crystal & symmetry & functional & result \\
\hline
GeTe & Cmcm & r²SCAN+rVV10 shifted to the HSE06 gap & lowest photon energy with direct absorption coefficient α_dir ≥ 10 μm⁻¹ 0.91 eV; photovoltaic efficiency limit of a 0.5 μm film from direct optical transitions 11.6 % \\
Li4TmY3Se8 & R-3m, #166 & DFT (r2SCAN) & atomic volume 23 Å^3/atom \\
Zr2Ta2C3 & C2/m, #12 & DFT (r2SCAN) & DOS(EF) (with SOC) 0.30 per eV per atom; cohesive energy including spin-orbit coupling 7.87 eV atom⁻¹ \\
K3PbIrO6 & R-3c & DFT (r2SCAN) & B/G 1.77; longitudinal acoustic velocity 3.97 km/s; shear wave velocity 2.25 km/s; vm 2.50 km/s; θ_Debye 294 K; minimum lattice contribution to the thermal conductivity 0.73 W/(m·K) \\
AuSiAs & C2, #5 & DFT (r2SCAN) & minimum Si–Si interatomic distance 2.37 angstrom; dNN(Si–As) 2.39 angstrom; dNN(Au–Si) 2.40 angstrom \\
V4CTe5 & C2/m & r²SCAN+rVV10 & atomic volume 21 Å^3/atom \\
LaRhBi & P-62m & DFT (r2SCAN) & interband imaginary permittivity ε″ at 0.5 eV 52; interband imaginary permittivity ε″ at 0.75 eV 21; interband imaginary permittivity ε″ at 1 eV 12; interband imaginary permittivity ε″ at 1.25 eV 22; interband imaginary permittivity ε″ at 1.5 eV 22; interband imaginary permittivity ε″ at 2 eV 20 \\
CoAl2Si2 & C2/m, #12 & DFT (r2SCAN) & CIE 1976 lightness 78; a* 1; CIE 1976 b* coordinate 1; chroma in the CIE L*a*b* colour space 2 \\
LaCu3Ge & Cmcm, #63 & DFT (r2SCAN) & magnitude of the Ge quadrupole coupling constant 26.0 MHz; highest Ge NQR frequency 4.09 MHz \\
ZrFeIr4Zn2 & P4/mmm & DFT (r2SCAN) & DOS(EF) (with SOC) 0.21 per eV per atom; cohesive energy including spin-orbit coupling 5.31 eV atom⁻¹ \\
MnNiAl2 & P4/mmm & DFT (r2SCAN) & R at λ = 450 nm 49 %; R at λ = 550 nm 45 %; R at λ = 633 nm 41 %; R at λ = 650 nm 41 % \\
C4H10N12O2 & Cc & r²SCAN+rVV10 & electron DOS effective mass 13 m₀; effective density of states in the conduction band at 300 K 1.1e+21 per cm³; splitting between the lowest and second-lowest conduction bands 0.00 eV; mh 17 m₀; valence-band density-of-states effective mass 11 m₀; effective valence band density of states (300 K) 9.5e+20 per cm³ \\